DFT results

hexagonal NiRe3 [P63/mmc, No. 194]; r2SCAN; enthalpy of formation -0.12 eV/atom
orthorhombic Zn2CuLi3Te3Se [Cmc21, No. 36]; HSE06; enthalpy of formation -0.77 eV/atom
rhombohedral LiHCl2 [R-3m, No. 166]; r2SCAN; enthalpy of formation -1.29 eV/atom
monoclinic caustic soda (NaOH) [Cm, No. 8]; r2SCAN; enthalpy of formation -1.43 eV/atom; vs observed: NaOH (rhombic, Cmcm): formation enthalpy = -425 kJ/mol (298 K)